LDA run on Ag5CuSn2 (#6) (remark: doubtful: it includes the strain energy of another functional's geometry) finished: E_form = 0.04 eV per atom
rVV10 run on Co2Cu2Al (#44) (remark: doubtful: it includes the strain energy of another functional's geometry) finished: E_form = -0.07 eV per atom